First-principles data

TaSnSe2 (space group P63/mmc), neutral B interstitial, 32-atom cell | DFT-r2SCAN (remark: doubtful: the cells may differ in a second way, such as a distortion that only some of them made, so their differences needn't come from the stated change) | electronic density of states near the Fermi level (within about 0.4 eV) 0.216 states/eV per atom
Co7Ge3Si (space group #156), point defect Cu_{Co} (next to 6 Co, 2 Ge and 3 Si), 1 in 21 | DFT-r2SCAN (remark: doubtful: the cells may differ in a second way, such as a distortion that only some of them made, so their differences needn't come from the stated change) | electronic density of states near the Fermi level (within about 0.4 eV) 0.667 states/eV per atom | spin polarisation in the vicinity of the Fermi level -33.48 %
MgZrAu6 (space group #12), point defect Ti_{Zr}, 1 in 4 | DFT-PBEsol | electronic density of states near the Fermi level (within about 0.4 eV) 0.386 states/eV per atom
Ti9VSi6 (space group #149), neutral point defect Va_{Ti} (site 3 of 4), 32-atom cell | HSE12s | electronic density of states near the Fermi level (within about 0.4 eV) 0.452 states/eV per atom
Pt2Pd5Al (space group #55), neutral point defect N_{i}, 32-atom cell | DFT-r2SCAN | electronic density of states near the Fermi level (within about 0.4 eV) 0.851 states/eV per atom
ZrNi4Ga (space group #216) | DFT-PBEsol | electronic density of states near the Fermi level (within about 0.4 eV) 0.820 states/eV per atom
Ta4Ni3 (space group #65), neutral point defect Ni_{Ta} (14-fold site), 28-atom cell | DFT-HSE06 | electronic density of states near the Fermi level (within about 0.4 eV) 0.621 states/eV per atom
Cu5Al11 (space group #99), point defect Pt_{Cu} (site 2 of 5), 20% Pt | DFT-r2SCAN | electronic density of states near the Fermi level (within about 0.4 eV) 0.339 states/eV per atom
InB4Sb5 (space group #8), neutral point defect In_{Sb} (next to 3 B), 30-atom cell | DFT (LDA) | electronic density of states near the Fermi level (within about 0.4 eV) 0.151 states/eV per atom
Ir13AuRh2 (space group Pmma), middle pair | DFT-r2SCAN | electronic density of states near the Fermi level (within about 0.4 eV) 0.919 states/eV per atom
PtPd3Se8 (space group #12) | r²SCAN+rVV10 | electronic density of states near the Fermi level (within about 0.4 eV) 0.342 states/eV per atom
ordered Ba0.25Ca0.75Al2 (space group #8) | DFT-HSE06 | electronic density of states near the Fermi level (within about 0.4 eV) 0.432 states/eV per atom
δ′-dititanium nitride, point defect Si_{Ti}, 2.78% Si | DFT (LDA) | electronic density of states near the Fermi level (within about 0.4 eV) 0.500 states/eV per atom
Hf2Mo3Si4 (space group #14) | HSEsol | electronic density of states near the Fermi level (within about 0.4 eV) 0.438 states/eV per atom
Cd3SnS4 (space group P4/mmm) | r²SCAN+rVV10 | electronic density of states near the Fermi level (within about 0.4 eV) 0.100 states/eV per atom
Mn2FePtNi4 (space group #65) | WC | electronic density of states near the Fermi level (within about 0.4 eV) 0.864 states/eV per atom | spin polarisation in the vicinity of the Fermi level -19.20 % | largest local spin magnetic moment μ_spin 3.538 Bohr magnetons